Computed values

r2SCAN meta-GGA gives orthorhombic Ti3GaO (space group No. 63) a d_NN(Ti–O) of 2.10 Å and a d_NN(Ti–Ga) of 2.64 Å.

r2SCAN meta-GGA gives NaPb2PuO6 (space group R3) a site-resolved magnetic moment (Pu) of 1.18 μB.